Simulation summary

At the HSE level, Ba2CuO2Br (R-3m) shows a theoretical smallest valence-to-conduction band separation at the same k-point of 3.82 eV.
According to r2SCANh, wurtzite GaN has a theoretical smallest valence-to-conduction band separation at the same k-point of 3.13 eV, a theoretical band gap including spin-orbit coupling of 3.12 eV, a ρ_calc of 6.16 g/cm^3 and a signed distance to the hull of all other phases (positive above) of -668 meV atom⁻¹. Experimentally, it has a band gap of 3.42 eV (wurtzite, 300 K), a band gap of 3.39 eV (bulk) and a density of 6.15 g/cm³ (298 K).